Simulation summary

With LAK on r²SCAN geometries, we obtain for a Ga atom (bonded to 4 O; 3.54 Å from the defect) at an O vacancy holding one H (charge -1; as H on metal; the missing O was bonded to 2 In and 1 Ga; nearest metals Ga at 1.6 Å, In at 2.1 Å, In at 2.7 Å, Ga at 3.5 Å and Ga at 3.6 Å) in InGaZnO₄ (amorphous, quench rate = 270 K/ps) (remark: such values missed their lab check; a learned potential made the glass; it may ionize in a larger cell; metals trap two of the electrons, and in HSE06 such forms are almost never as stable as charge +1; the sign means little, as η is near 1) a C_Q (e²qQ/h) of ⁷¹Ga of 15.3 MHz.